| crystal | space group | case | functional | E_vac − E_CBM [eV] |
|---|---|---|---|---|
| In4GaAs5 | R3m | (11-20) surface, 8.5 Å film | hybrid DFT (HSE06) | 3.78 |
| monoclinic CdSnO2(110) surface | No. 11 | 8.3 Å film | DFT (PBEsol) | 3.67 |
| monoclinic LuYO4(010) surface | No. 8 | 7.3 Å film | DFT (r2SCAN) | 1.25 |
| orthorhombic SrMg2CrN4(110) surface | No. 31 | 8.8 Å film | r2SCAN+rVV10 | 1.02 |
| monoclinic CaTiF6(100) surface | No. 12 | 4.1 Å film | HSEsol | 3.82 |
| Mg2Al2S2Se3 | - | freestanding sheet | DFT-LDA | 3.30 |
| cubic Cs2RbAsF6(110) surface | No. 225 | 6.6 Å film | DFT (PBEsol) | 1.11 |
| CdHg4S2Se3 | Imm2 | (100) surface, 8.5 Å film | hybrid DFT (HSE06) | 4.50 |